## Cu4PdZn5, thin film exposing the (110) face, roughly 8 Å in thickness, outermost Zn sites occupied by Cd
DFT (PBEsol) results
work function: 4.42 eV

## Ta3WMo8 (Immm), (001) surface, 9.5 Å film
DFT (PBEsol) results
work function: 4.14 eV